## Co1 Cu1 Ni2 in P-6m2, in the RuNi<sub>2</sub>Cu lattice
DFT-PBE results
Drude plasma energy (along c): 5.636 eV
resistivity times mean free path, ρλ (mean over directions): 6.638 10⁻¹⁶ Ω m²
resistivity times mean free path, ρλ (in the basal plane): 6.189 10⁻¹⁶ Ω m²
resistivity times mean free path, ρλ (along c): 7.763 10⁻¹⁶ Ω m²

## Al6 Cu3 Ir1 Ru4 in Amm2, [001]–[010] shear strain: +4.5%
DFT-r2SCAN results
mean distance to the nearest neighbour: 2.521 Å
shortest distance from Al to its first shell of neighbours: 2.448 Å
longest distance from Al to its first shell of neighbours: 3.275 Å